With hybrid DFT (HSE06), we obtain for Fe2NiGa inverse Heusler alloy (remark: doubtful: the run may have ended in a false, metastable or unconverged electronic or spin state; without LO-TO splitting) a maximum zone-center phonon frequency (no LO-TO splitting) of 275 cm-1.
Calculations on Mo3In (Pm-3n) with DFT-PBEsol yield a Poisson's ratio ν_H in the Hill approximation of 0.306, a speed of sound (longitudinal, polycrystalline) of 5.931 km s⁻¹, a polycrystalline shear wave velocity of 3.138 km s⁻¹ and an elastic-constant Debye temperature T_D of 412.8 K.